- scheelite-type HfGeO₄, +4.5% shear, axes [110] and [001]: r2SCAN energy relative to the unstrained structure 5.436 meV per atom, shearing stress (τ) 3.687 GPa
- intermetallic Fe₃CoPt₄Ni₄ [Pmm2], +5.4% shear, axes [001] and [100]: EAM (force field) energy relative to the unstrained structure 10.27 meV per atom, shearing stress (τ) 5.112 GPa
- Se [C2221], +1% uniaxial strain along [100], other dimensions held: rev-vdW-DF2 energy relative to the unstrained structure 0.325 meV per atom, uniaxial stress (tension positive) 0.473 GPa
- willemite-II Si₃N₄ [I4̄3d], (001)-plane biaxial strain: +1.5%, cell clamped out of plane: MACE-MPA-0+D3(BJ) (machine-learned potential) energy relative to the unstrained structure 7.781 meV per atom, mean biaxial stress (tension positive) 8.479 GPa
- ZrS₂I₂ [P1̄], (001)-plane biaxial strain: +1.5%: r²SCAN+D3(BJ) energy relative to the unstrained structure 2.617 meV per atom, mean biaxial stress (tension positive) 0.934 GPa
- In2SbAs [P-4m2], -0.5% uniaxial strain along [110]: SevenNet-l3i5+D3(BJ) (machine-learned potential) energy relative to the unstrained structure 0.079 meV per atom, uniaxial stress (tension positive) -0.158 GPa
- Ti₂MnIr₂PdAl₂ [P4̄m2], (001)-plane biaxial strain: +2.4%, cell clamped out of plane: r2SCAN (remark: doubtful) energy relative to the unstrained structure 21.80 meV per atom
- BeCdZnSe₃ (beryllium cadmium zinc selenide) [Imm2], under uniaxial strain of -2.4% in the [010] direction: LDA energy relative to the unstrained structure 3.325 meV per atom, uniaxial stress (tension positive) -2.003 GPa
- CoPt3 [Pm-3m], -0.75% uniaxial strain along [110]: MEAM (force field) energy relative to the unstrained structure 0.552 meV per atom, uniaxial stress (tension positive) -1.675 GPa
- ordered Nb₃In₀.₅Ga₀.₅ [Pm3̄], under uniaxial strain of +2.4% in the [111] direction: PET-OMAD-S (machine-learned potential) energy relative to the unstrained structure 2.586 meV per atom, uniaxial stress (tension positive) 1.969 GPa
- intermetallic Ru₂Al₃ [I4/mmm], under uniaxial strain of +1.5% in the [100] direction: r2SCAN energy relative to the unstrained structure 2.662 meV per atom, uniaxial stress (tension positive) 4.244 GPa
- ordered In₀.₅Ga₀.₅S₀.₂₅Se₀.₇₅ [Pm], (001)-plane biaxial strain: -3.6%, cell clamped out of plane: PET-OMAD-S+D3(BJ) (machine-learned potential) energy relative to the unstrained structure 23.20 meV per atom, mean biaxial stress (tension positive) -4.598 GPa
- ordered In₀.₈Al₀.₁Ga₀.₁As [Cm], under uniaxial strain of +1% in the [010] direction: PET-OMAD-S (machine-learned potential) energy relative to the unstrained structure 0.665 meV per atom, uniaxial stress (tension positive) 0.749 GPa
- intermetallic Cr₃Rh₄ [I4/mmm], (001)-plane biaxial strain: +3%: PBEsol (remark: doubtful) energy relative to the unstrained structure 27.91 meV per atom
- beta-MoSi₂ [P6₂22], under uniaxial strain of -3% in the [0001] direction: r2SCAN energy relative to the unstrained structure 15.64 meV per atom, uniaxial stress (tension positive) -12.75 GPa
- ordered Hf₂.₅Ti₀.₅CN₂ [C2/m], (001)-plane biaxial strain: +0.5%: PET-MAD-S 1.6 (machine-learned potential) energy relative to the unstrained structure 0.918 meV per atom, mean biaxial stress (tension positive) 2.513 GPa
- L12 PtNi3 [Pm-3m], +3% uniaxial strain along [110], other dimensions held: PET-OMat-S (machine-learned potential) energy relative to the unstrained structure 10.70 meV per atom, uniaxial stress (tension positive) 8.931 GPa
- UFe₂Si₂ (uranium iron silicide) [I4/mmm], (001)-plane biaxial strain: +2.25%, cell clamped out of plane: SevenNet-l3i5 (machine-learned potential) energy relative to the unstrained structure 17.93 meV per atom, mean biaxial stress (tension positive) 8.498 GPa
- Ga₄AlN₂As₃ [R3m], (0001)-plane biaxial strain: +1%: PET-MAD-S 1.6 (machine-learned potential) energy relative to the unstrained structure 2.015 meV per atom, mean biaxial stress (tension positive) 1.821 GPa
- Sr4SeTe3 [Cmmm], +2.4% uniaxial strain along [100]: PET-MAD-S 1.6 (machine-learned potential) energy relative to the unstrained structure 3.178 meV per atom, uniaxial stress (tension positive) 1.183 GPa
- intermetallic W₂Mo₂Ni [P1], (001)-plane biaxial strain: +1.5%: EAM (force field) energy relative to the unstrained structure 8.565 meV per atom, mean biaxial stress (tension positive) 5.989 GPa
- intermetallic Ti₃Cu₄ [I4/mmm], (001)-plane biaxial strain: +1.2%: PET-OMat-S (machine-learned potential) energy relative to the unstrained structure 2.540 meV per atom, mean biaxial stress (tension positive) 2.410 GPa
- Sc₂Se₃ (scandium selenide) [Fddd], under uniaxial strain of +3% in the [001] direction: MACE-MPA-0 (machine-learned potential) energy relative to the unstrained structure 5.535 meV per atom, uniaxial stress (tension positive) 2.354 GPa
- Sc₄In₂GaN₇ (scandium indium gallium nitride) [I4mm], under uniaxial strain of +1.6% in the [001] direction: r2SCAN energy relative to the unstrained structure 2.221 meV per atom, uniaxial stress (tension positive) 3.915 GPa